Calculated properties

When TaSi deposited on a-Al2O3 is calculated with DFT-r2SCAN (remark: a learned potential made the glass; this method failed a lab check: effective work function on HfO₂), the effective metal work function is 4.086 eV.